Calculated properties

a 5-layer stack of MoS2 in AbA CaC BcB CaC AcA stacking (stacking written from the bottom layer up, anion sites capitalized) was studied in r2SCAN+rVV10, where its out-of-plane distance between the interfacial atomic planes of layers 1 and 2 from the bottom equals 3.101 Å, its out-of-plane distance between the interfacial atomic planes of layers 2 and 3 from the bottom equals 3.092 Å, its out-of-plane distance between the interfacial atomic planes of layers 3 and 4 from the bottom equals 3.092 Å and its out-of-plane distance between the interfacial atomic planes of layers 4 and 5 from the bottom equals 3.119 Å.